DFT results

Sr6Cu3N5 in P42mc, No. 105, Co interstitial (Co(i)); DFT (r2SCAN); ΔM_tot of the cell on adding one Co atom: 1.13 μB
AgIn3P2Te2 in P-4m2, No. 115, Co interstitial (Co(i)); r2SCAN+rVV10; ΔM_tot of the cell on adding one Co atom: 2.87 μB